wolframite-type GaTaO₄, temperature: 300
functional: Boltzmann equation in r2SCAN
mean lattice thermal conductivity at 300 K by the Boltzmann equation in r2SCAN: 9.52 W/(m K)
lattice thermal conductivity in r2SCAN at 300 K in the worst direction: 6.82 W/(m K)
ratio of the lattice thermal conductivity in r2SCAN at 300 K in the best direction to that in the worst: 1.73
mean width of the phonons, as a share of their frequency, in r2SCAN at 300 K: 1.8 %
share of the lattice thermal conductivity that is tunnelling between modes at 300 K by the Boltzmann equation in r2SCAN: 4.80 %

monoclinic Ba₂SrY₂Cu₂PtO₁₀ (space group C2/m, #12)
functional: Boltzmann equation in r2SCAN+U
share of the lattice thermal conductivity that is tunnelling between modes at 300 K by the Boltzmann equation in r2SCAN+U: 10.29 %
mean width of the phonons, as a share of their frequency, at 300 K by the Boltzmann equation in r2SCAN+U: 2.02 %

rhombohedral ScInS₃ (space group R3̄, #148)
functional: r2SCAN+rVV10
bulk modulus: 88 GPa

rhombohedral ZnInGaO₄ (space group R3m, #160), temperature: 300, grain: 20
functional: HSE06
lattice thermal conductivity in its best direction at 300 K by the Boltzmann equation in HSE06: 25.16 W/(m K)
mean lattice thermal conductivity with one isotope of each element at 300 K by the Boltzmann equation in HSE06: 23.09 W/(m K)
share of the heat-carrying phonons' scattering that is by four-phonon collisions at 300 K by the Boltzmann equation in HSE06: 5.3 %
free path beyond which half of the heat is carried at 300 K by the Boltzmann equation in HSE06: 141.1 nm
lattice thermal conductivity along a at 300 K by the Boltzmann equation in HSE06: 25.16 W/(m K)
lattice thermal conductivity along b at 300 K by the Boltzmann equation in HSE06: 25.16 W/(m K)

orthorhombic Ag₃AsS₄ (space group Pmn2₁, #31)
functional: HSE06
calculated band gap: 1.65 eV

monoclinic InSbS₄ (space group P2/m, #10)
functional: r2SCAN+rVV10 with independent particles and HSE06's gap
spread of the onset of absorption between polarisations: 0.20 eV
electronic permittivity by independent particles: 7.73
limiting solar efficiency of a film 500 nm thick: 19.1 %
absorption coefficient at 589 nm: 9.01 per μm

monoclinic Ca₂NdTaO₆ (space group Pc, #7)
functional: DD-RSH-CAM
remark: 4f levels left out
calculated excess of the least direct gap over the band gap by DD-RSH-CAM: 0.07 eV

orthorhombic RhCuGa₂ (space group Cmme, #67)
functional: r2SCAN
volume: 13.4 Å³/atom

Mg2V4O9 (space group C2/c)
functional: HSE06
volume: 9.9 Å³/atom

tetragonal FeCo₃Al₂ (space group P4/mmm, #123)
functional: r2SCAN+DMFT at 600 K with a fixed double counting
daylight transmittance of a metal's 10 nm film by DMFT: 25 %
paramagnet's gap in DMFT's optics: 0.0 eV
weight of the conductivity under 0.5 eV by DMFT, as a share of the bands': 73 %
absorption coefficient at 5000 nm by DMFT: 21.2 per μm
reflectance at 5000 nm by DMFT: 79 %
solar absorptance of a flat surface by DMFT: 40.9 %

monoclinic Zr₄GeTe₅ (space group C2/m, #12)
functional: r2SCAN+rVV10
volume: 27.4 Å³/atom

La2BC (space group C2/m)
functional: r2SCAN
density: 5.16 g/cm³
energy above competing phases: -41 meV/atom
cohesive energy: 5.82 eV/atom
states at Fermi level: 0.67 per eV per atom

orthorhombic Li₂Tl₂GeTe₄ (space group Fmm2, #42), (010) facet, same orientation, cut at a different position
functional: r2SCAN+rVV10
remark: may be polar
surface energy: 0.51 J/m2

monoclinic Y₃Pt₄Ge₆ (space group P2₁/m, #11), (201) facet
functional: r2SCAN
work function: 3.71 eV

Co5Ni7 (space group Cmmm)
functional: r2SCAN
largest atomic moment: 2.03 μB
magnetisation: 1.31 T
size of the spin polarisation at Fermi level: 67 %
lead of parallel spins over the best other order: 73 meV per magnetic atom

rhombohedral AuSb₃ (space group R3̄m, #166)
functional: r2SCAN+rVV10
net magnetic moment: 0.00 μB/atom

monoclinic AuIrTe₄ (space group P2/m, #10)
functional: r2SCAN
remark: only rough, in a semimetal
ratio of the second-greatest to the greatest of the three principal plasma energies: 0.94

orthorhombic HfTi₂N (space group Cmmm, #65), (100) facet
functional: r2SCAN
work function: 4.25 eV

orthorhombic MgFeGaO₄ (space group Imma, #74)
functional: r2SCAN
shear modulus: 77 GPa
Young's modulus: 202 GPa

defect chalcopyrite ZnGa₂S₄
functional: derived from AMSET without the carriers' screening of phonons (r2SCAN's bands fitted to HSE06's, with spin-orbit coupling), and from the phonons' Boltzmann equation (r2SCAN+rVV10)
peak figure of merit with holes at 600 K for the lattice scaled from 300 K: 0.121

orthorhombic YPtGa (space group Pnma, #62)
functional: r2SCAN
volume: 19.4 Å³/atom

Cu2CdSiTe4 (space group I-42m)
functional: B3LYP
net magnetic moment: 0.00 μB/atom

hexagonal Sr₂Zn₆Si₃ (space group P6̄2m, #189)
functional: r2SCAN, for the best-conducting or the mean polarisation
photon energy at which transitions between bands give an ε2 of 1 for the best-conducting or the mean polarisation: 0.40 eV

AuTaO4 (space group P-1)
functional: r2SCAN+U
density: 9.33 g/cm³
energy above competing phases: 101 meV/atom